nitrided SiO2 on Si(110), N atom (bonded to 3 Si at 1.72 to 1.75 Å; 0.0 Å from the defect's centre; 0.2 Å into the Si from the interface) at an N dangling bond (backed by two Si) (charge 0; spin moment 1 μB; 0.2 Å into the Si from the interface) in a stack / PBEsol ΔSCF on HSE06 geometries (remark: atoms' shifts narrowly missed their lab check; one small model of the interface; the mean of any spin-split line; the defect has rebonded away from its first site) / core-level N 1s binding-energy shift (relative to the same atom without the defect) 0.08 eV
amorphous Al2O3 sandwiched between TaN(001) electrodes with 4.8 additional O atoms/nm², N atom (bonded to 1 Al at 1.83 Å and 4 Ta at 2.13 to 2.16 Å; bonded to the added Al; 1.5 Å into the electrode from the electrode's outer plane) at Al on Ta's site (0.3 Å outside the electrode's outer plane) in a stack / r2SCAN ΔSCF (remark: atoms' shifts narrowly missed their lab check; one small model of the interface; the stack has a lower, rebuilt form) / core-level N 1s binding-energy shift (relative to the same atom without the defect) -1.11 eV
clean, distorted cubic TaN(100) surface, N atom (bonded to 2 C and Si, and to Ta of the surface; one of 2 alike) of intact adsorbed SiMe2(NMe2)2, coverage 0.65 per nm² / r2SCAN ΔSCF on r2SCAN+rVV10 geometries (remark: not checked against measurements; the thin slab distorts; the surface is metastable, as it has a lower form; partly dissociated, with a bond stretched by over 18%; the slab is probably too thin, so it may be 0.4 eV off; the hole is probably overscreened in this small cell) / core-level N 1s binding-energy shift (relative to N bonded to 2 C and Si in gaseous SiMe2(NMe2)2, after adding the adsorbate-free surface's work function) -1.00 eV / final-state (screening) part of the N 1s shift (relative to N bonded to 2 C and Si in gaseous SiMe2(NMe2)2, after adding the adsorbate-free surface's work function) -2.33 eV
α-cristobalite SiO2(101) surface with 4.9 single silanol groups per nm², N atom (in C4H15HfN2O3Si; bonded to 2 C and Si) of the adsorbed product of the step Hf-O-H* + SiH(NMe2)3 → Hf-O-SiH(NMe2)2* + HNMe2 (earlier: HfCl4 binds at O-H and loses Cl as HCl, then H2O replaces the grafted group's Cl with OH, releasing HCl (three times)), coverage 0.61 per nm² / PBEsol ΔSCF on r2SCAN+rVV10 geometries (remark: not checked against measurements; the product may have lower forms) / core-level N 1s binding-energy shift (relative to N bonded to 2 C and Si in gaseous SiH(NMe2)3) 0.51 eV
GaN(0001), with H on three in four of the top Ga atoms, surface N atom (bonded to 4 Ga; 0.8 Å below the surface's top heavy atom; N-Ga 1.88 to 1.99 Å; one of 9 alike) / HSE06 ΔSCF on r2SCAN+rVV10 geometries (remark: its lab check passed, but had no case like this; the slab has an unscreened polarization field; the slab's own field lowers the top's lines by roughly 0.2 eV against the substrate's) / core-level N 1s binding-energy shift (relative to the substrate's own line) -0.02 eV
hydrogen-passivated Ge(100)-2×1 surface with a single H on every dimer atom, N atom (in C2H6N; bonded to 2 C, and to Ge of the surface) of the adsorbed product of the step Ge-H* + SiMe3(NMe2) → Ge-NMe2* + SiHMe3, coverage 0.78 per nm² / r2SCAN ΔSCF on r2SCAN+rVV10 geometries (remark: not checked against measurements; the product may have lower forms) / core-level N 1s binding-energy shift (relative to N bonded to 2 C and Si in gaseous SiMe3(NMe2)) -1.29 eV / initial-state part of the N 1s shift (relative to N bonded to 2 C and Si in gaseous SiMe3(NMe2)) 0.94 eV / final-state (screening) part of the N 1s shift (relative to N bonded to 2 C and Si in gaseous SiMe3(NMe2)) -2.23 eV
hydroxylated wurtzite ZnO(0001) with a bridging OH density of 5.6 × 10¹⁴ cm⁻², N atom (in C6H18HfN3; bonded to 2 C and Hf, and to Zn of the surface; one of 2 alike) of the adsorbed product of the step O-H* + Hf(NMe2)4 → O-Hf(NMe2)3* + HNMe2, coverage 0.92 per nm² / PBEsol ΔSCF on r2SCAN+rVV10 geometries (remark: not checked against measurements; the slab has an unscreened polarization field; the product may have lower forms) / core-level N 1s binding-energy shift (relative to N bonded to 2 C and Hf in gaseous Hf(NMe2)4) -2.01 eV
beta-Si3N4 [P63/m], Ge on N's site, charge +1, on the N site with 3 Si at 1.73 Å, atom: N with 3 Si at 1.85 Å and 1 Ge at 2.16 Å, 2.2 Å from the defect / r2SCAN ΔSCF (remark: such values missed their lab check) / core-level N 1s binding-energy shift (relative to the same site in the perfect crystal) 1.78 eV / core-level N 1s binding-energy shift (relative to the mean over N's sites in the perfect crystal) 1.48 eV / initial-state part of the N 1s shift (relative to the same site in the perfect crystal) 2.39 eV / final-state (screening) part of the N 1s shift (relative to the same site in the perfect crystal) -0.61 eV